First-principles data

Q: What does DFT-PBEsol give for Th diffusion along the Σ5 (310)[001] symmetric tilt grain boundary in fcc Ir (remark: the same calculation in r2SCAN missed its lab check)?
A: The energy difference between substitutional Th and the most stable state of Th there is 0.00 eV, the relative energy of the substitutional Th–vacancy pair on Ir sites, referenced to the most stable Th state there is 0.80 eV and the energy of the Th interstitial/interstitialcy relative to the lowest-energy Th configuration there is 1.29 eV.